DFT results

Calculations on Sn5S2Se2Te (R3m) (fixed Pb5S2Se2Te cell) with PBEsol yield a mean distance to the nearest neighbour of 2.919 Å and a mean distance from the Sn site to its 6 nearest neighbours of 3.051 Å.
Calculations on ScGaCO (R-3m) (fixed ScAlCO cell) with r²SCAN yield a mean distance to the nearest neighbour of 2.027 Å and a mean distance from the Ga site to its 4 nearest neighbours of 1.994 Å.
With r²SCAN, we obtain for GeN2 (Pa-3) (fixed SiN2 cell) a mean distance to the nearest neighbour of 1.575 Å and a mean distance from the Ge site to its 6 nearest neighbours of 1.902 Å.
With HSE06, we obtain for LuTaO4 (P2/c) (+2.4% axial strain along [010] at fixed cross-section) a mean distance to the nearest neighbour of 1.974 Å, a shortest distance from Lu to its first shell of neighbours of 2.206 Å and a longest distance from Lu to its first shell of neighbours of 3.089 Å.
With r²SCAN, we obtain for HfIrCu (Cmcm) ((010) plane strained biaxially by -2.25%, remaining dimensions unchanged) a mean distance to the nearest neighbour of 2.567 Å, a shortest distance from Hf to its first shell of neighbours of 2.674 Å and a longest distance from Hf to its first shell of neighbours of 3.284 Å.
Calculations on CdZn4STe4 (I-4) (fixed MgZn4STe4 cell) with r²SCAN yield a mean distance to the nearest neighbour of 2.522 Å and a mean distance from the Cd site to its 4 nearest neighbours of 2.797 Å.
Calculations on InAl2PAs2 (I-4m2) (on the lattice of GaAl2PAs2) with PBEsol yield a mean distance to the nearest neighbour of 2.398 Å and a mean distance from the In site to its 4 nearest neighbours of 2.540 Å.
Calculations on NbVW (P-3m1) (+5.4% [0001]/[1-100] shear strain) with r²SCAN yield a mean distance to the nearest neighbour of 2.680 Å, a shortest distance from Nb to its first shell of neighbours of 2.667 Å and a longest distance from Nb to its first shell of neighbours of 3.228 Å.